First-principles data

monoclinic Al$_{2}$InGa$_{3}$P$_{6}$ (space group Cm) was studied in r2SCAN+D3(BJ) (remark: doubtful: it includes the strain energy of another functional's geometry), where its formation energy from the elements equals -0.35 eV atom⁻¹.
monoclinic HfZrTaSe$_{6}$ (space group Cm) was studied in LDA (remark: doubtful: it includes the strain energy of another functional's geometry), where its formation energy from the elements equals -1.17 eV atom⁻¹.
Within PBE, trigonal LaYO$_{3}$ (space group P3m1) (remark: doubtful: it includes the strain energy of another functional's geometry) is found to have a formation energy from the elements of -3.46 eV atom⁻¹.
A sheet of SnBiSbTe4 (space group C2/m) (1 layer) was studied in PET-OMat-S (machine-learned potential) (remark: doubtful: it includes the strain energy of another functional's geometry), where its formation energy from the elements equals -0.21 eV atom⁻¹.
Within PBEsol, Ti2MnFe9N3 (space group P-3m1) is found to have a formation energy from the elements of -0.31 eV atom⁻¹.
Within vdW-DF-C09, tetragonal CoAuAgGa (space group P4mm) (remark: doubtful: it includes the strain energy of another functional's geometry) is found to have a formation energy from the elements of 0.00 eV atom⁻¹.
tetragonal Nb$_{2}$VCN$_{2}$ (space group I4/mmm) was studied in PBE, where its formation energy from the elements equals -0.85 eV atom⁻¹.
Within PBE, NaLiBa2Pd2H6 (space group P-3m1) is found to have a formation energy from the elements of -0.43 eV atom⁻¹.
A freestanding sheet of 1T-HfS$_{2}$ (space group P$\bar{3}$m1) (1L) was studied in PBE+D3(BJ), where its formation energy from the elements equals -1.61 eV atom⁻¹.
Within PBEsol, PdAu2 (space group I4/mmm) is found to have a formation energy from the elements of -0.08 eV atom⁻¹.
In the lab, NbSi2 (P6422) shows a formation enthalpy of -138.2 kJ/mol. C40 NbSi2 (space group P6422) was studied in LDA (remark: doubtful: it includes the strain energy of another functional's geometry), where its formation energy from the elements equals -0.63 eV atom⁻¹.
Within rev-vdW-DF2, monoclinic ScInNb$_{2}$S$_{4}$Se$_{4}$ (space group Cm) is found to have a formation energy from the elements of -1.01 eV atom⁻¹.
Within PBEsol, HfZrPdPtSi2 (space group Pmc21, No. 26) is found to have a formation energy from the elements of -1.14 eV atom⁻¹.
VFeB2 (space group Amm2) was studied in PBE, where its formation energy from the elements equals -0.58 eV atom⁻¹.
Within rev-vdW-DF2, a freestanding sheet of trigonal Hf$_{3}$Se$_{5}$S (space group P31m) (1L) is found to have a formation energy from the elements of -1.35 eV atom⁻¹.
orthorhombic Ta$_{3}$CN$_{2}$ (space group Amm2) was studied in PBE, where its formation energy from the elements equals -0.89 eV atom⁻¹.
HfGeSiN4 (space group I212121) was studied in PBEsol (remark: doubtful), where its formation energy from the elements equals -0.89 eV atom⁻¹.
Within MACE-MPA-0 (machine-learned potential), IrCo (space group C2/m) is found to have a formation energy from the elements of 0.03 eV atom⁻¹.
In the lab, GeBi2Te4 (R-3m) shows a formation enthalpy of -149.8 kJ/mol (298 K, EMF). Within PET-OMat-S (machine-learned potential), rhombohedral GeBi$_{2}$Te$_{4}$ (space group R3m) (remark: doubtful: it includes the strain energy of another functional's geometry) is found to have a formation energy from the elements of -0.17 eV atom⁻¹.
Zr3CP (space group R3c) was studied in PET-OMAD-S (machine-learned potential), where its formation energy from the elements equals -0.90 eV atom⁻¹.
rhombohedral InGaNAs (space group R3m) was studied in PBE, where its formation energy from the elements equals 0.23 eV atom⁻¹.
Within r2SCAN+rVV10, monoclinic MoReSe$_{4}$ (space group C2/m) is found to have a formation energy from the elements of -0.46 eV atom⁻¹.
Within PBEsol, monoclinic Mg$_{2}$Zn$_{3}$CdO$_{6}$ (space group Cm) is found to have a formation energy from the elements of -1.80 eV atom⁻¹.
Within PBEsol, triclinic GeSiSO$_{3}$ (space group P1) is found to have a formation energy from the elements of -1.79 eV atom⁻¹.
In the lab, WS2 (P63/mmc) shows a formation enthalpy of -62 kcal/mol (298 K). 3R-WS$_{2}$ (space group R3m) was studied in MACE-MPA-0+D3(BJ) (machine-learned potential), where its formation energy from the elements equals -0.96 eV atom⁻¹.
Ge5Si9 (space group R3m) was studied in SCAN (remark: doubtful: it includes the strain energy of another functional's geometry), where its formation energy from the elements equals 0.03 eV atom⁻¹.
Within WC, cubic MgAg$_{2}$ (space group Fd$\bar{3}$m) is found to have a formation energy from the elements of -0.11 eV atom⁻¹.
Within r2SCAN+D3(BJ), a freestanding sheet of monoclinic HfZr$_{2}$TaS$_{8}$ (space group P2) (1L) (remark: doubtful: it includes the strain energy of another functional's geometry) is found to have a formation energy from the elements of -1.62 eV atom⁻¹.
A sheet of ZrSnS4 (space group P2/m) (1 layer) was studied in LDA (remark: doubtful: it includes the strain energy of another functional's geometry), where its formation energy from the elements equals -0.97 eV atom⁻¹.
Within PET-OMAD-S (machine-learned potential), a freestanding sheet of ordered PbTe$_{0.75}$Se$_{0.25}$ is found to have a formation energy from the elements of -0.30 eV atom⁻¹.
Within r2SCAN, trigonal TaWS$_{4}$ (space group P$\bar{3}$m1) (remark: doubtful: it includes the strain energy of another functional's geometry) is found to have a formation energy from the elements of -1.06 eV atom⁻¹.
Within PBE, pyrite-type MgTe$_{2}$ (remark: doubtful: it includes the strain energy of another functional's geometry) is found to have a formation energy from the elements of -0.58 eV atom⁻¹.